1. Cu2Ga2TeSe3 (space group C2), (1 1 0)-oriented surface, terminated by Se over Ga and Se, from the bulk band edges: r²SCAN ionization energy 5.13 eV
2. NbPt (space group Pmma), (0 0 1)-oriented surface, terminated by Pt over Nb: r²SCAN work function Φ 4.98 eV
3. ordered In0.125Al0.875N (space group Cm), antisite N on the In sublattice (NIn): DD-RSH-CAM emission FWHM at room temperature for hole capture in charge state 0 0.71 eV
4. Ag2NiRhF8 (space group P2/m), (0 1 0)-oriented surface, terminated by half a plane of NiF2 over Ag: r²SCAN out-of-plane displacement of outer nickel atoms (positive away from the slab centre) -0.32 Å, out-of-plane displacement of outer fluorine atoms (positive away from the slab centre) 0.07 Å
5. ordered ZnSe0.75S0.25 (space group R3m), vacant S site (VS), in the growth that favours it most: r2SCAN with HSE06 band edges (remark: further charges may be stable) formation energy (charge +2, Fermi level at VBM) -0.52 eV, formation energy (charge +1, Fermi level at VBM) 1.19 eV, formation energy (charge 0, Fermi level at VBM) 2.03 eV, formation energy (charge -1, Fermi level at VBM) 4.39 eV, formation energy (charge -2, Fermi level at VBM) 6.58 eV
6. K2GeAs2 (space group Ibam), (0 1 0)-oriented surface, terminated by K over As, from the bulk band edges: r2SCAN+rVV10 ionization energy 3.00 eV
7. chalcopyrite BeGeAs2, O dopant on an As site (OAs): r2SCAN with HSE06 band edges ZPL of the conduction-band-to-defect transition (initial charge state 0) 0.72 eV, relaxation energy for electron capture in charge state 0 0.39 eV, avg. phonon energy (e⁻ capture at q = 0) 27 meV, Huang–Rhys factor S (lower bound, electron capture, q = 0) 14.7, classical nonradiative multiphonon (NMP) barrier for electron capture in charge state 0 0.07 eV
8. PbSnBrCl3 (space group Cmcm): r2SCAN+rVV10 layer exfoliation energy 7.0 meV/Å², E_exf 29 meV/atom, single-layer ionization energy (IE) 6.73 eV